First-principles data

r²SCAN gives ordered In0.25Ga0.75As0.5Sb0.5 [P3m1, no. 156] a calculated band gap Eg of 0.0 eV.
MACE-MPA-0 (machine-learned potential) gives Pb3 Se2 Te1 [P-3m1, no. 164] ((0001) in-plane biaxial strain of +1.5%, no out-of-plane cell relaxation) an energy difference ΔE with respect to the unstrained lattice of 4.064 meV/atom and a mean biaxial stress (tension positive) of 1.325 GPa.
MACE-MPA-0 (machine-learned potential) gives Fe2Co2PtNi3 [P4mm] a compression modulus of 196 GPa.
DFT-LDA predicts that Hf4SO7 [P1] (-1% uniaxial strain along [010]) has a volume per atom of 11 Å³/atom.
GGA-PBE gives Sc2ZnO4 [Fd-3m] a volume per atom of 12 Å³/atom.
MACE-MPA-0 (machine-learned potential) predicts that In2 N1 P1 [P3m1, no. 156] has a volume per atom of 21 Å³/atom.
MACE-MPA-0 (machine-learned potential) gives Cd1 O4 Sn1 Zn1 [Imma, no. 74] (uniaxially strained by -4.5% along [100]) a volume per atom of 13 Å³/atom.
PET-MAD-S 1.6 (machine-learned potential) gives Al2 Ga1 N1 P2 [P3m1, no. 156] a compression modulus of 100 GPa.